Computed values

Calculations on AgGaO<sub>2</sub> (silver gallium oxide) [R3m, no. 160] with SCAN (remark: doubtful: it includes the strain energy of another functional's geometry) yield a relative total energy (I-42d phase taken as zero) of -22.67 meV/atom.
With r2SCAN meta-GGA, we obtain for CuGaSe<sub>2</sub> (copper gallium selenide) [P4/mmm, no. 123] (remark: doubtful: it includes the strain energy of another functional's geometry) a relative total energy (I-42d phase taken as zero) of 274.0 meV/atom.
Calculations on LiAgF<sub>2</sub> (lithium silver fluoride) [R-3m, no. 166] with SevenNet-0+D3(BJ) (machine-learned potential) yield a relative total energy (I-42d phase taken as zero) of -42.50 meV/atom.
Calculations on AgGaS<sub>2</sub> (silver gallium sulfide) [R3m, no. 160] with rSCAN (remark: doubtful: it includes the strain energy of another functional's geometry) yield a relative total energy (I-42d phase taken as zero) of 165.9 meV/atom.
With PET-MAD-S 1.6 (machine-learned potential), we obtain for GeS<sub>2</sub> [P4<sub>2</sub>/nmc, no. 137] (remark: doubtful: it includes the strain energy of another functional's geometry) a relative total energy (I-42d phase taken as zero) of 28.27 meV/atom.
With PET-MAD-S 1.6 (machine-learned potential), we obtain for SiS<sub>2</sub> [Pa-3, no. 205] (remark: doubtful: it includes the strain energy of another functional's geometry) a relative total energy (I-42d phase taken as zero) of 538.2 meV/atom.
Calculations on ZnGeAs<sub>2</sub> [R3m, no. 160] with SevenNet-l3i5 (machine-learned potential) yield a relative total energy (I-42d phase taken as zero) of 49.03 meV/atom.